Computed values

crystal	symmetry	case	method	result
AuF2	Cmce	+2% uniaxial strain along [001], other dimensions held	vdW-DF2	density of states within about 0.2 eV of the Fermi energy 0.613 states/eV per atom; strain energy per atom 1.369 meV per atom; σ (uniaxial, tension positive) 1.464 GPa
monoclinic SrCaBi4O8	Cm	-	DFT-LDA	mean atomic volume 16 A^3/atom